Compound & Space group & System & Method & Remark & Result \\
\hline
YSc5C2 & C2/m & - & PET-OMAD-S (machine-learned potential) & - & volume per atom 19.7 Å³ per atom \\
HfAg4Zn5 & P4/mmm & (110) surface, 4.3 Å film & HSE06 & - & E$_{vac}$ − E$_{F}$ 4.19 eV \\
CsCl-type LaAg & Pm-3m & (110) surface, 10.6 Å film & HSE06 & doubtful: it includes the strain energy of another functional's geometry & surface energy per unit area 0.78 J m⁻² \\
TaMoN & P4/nmm, No. 129 & chromium at the molybdenum position (CrMo), substitution level 1/8 & LDA & doubtful: it includes the strain energy of another functional's geometry & substitutional energy 0.13 eV \\